First-principles data

crystal; symmetry; theory; formation energy per atom [eV atom⁻¹]
HfNbN2; P4/mmm; PBEsol; -1.60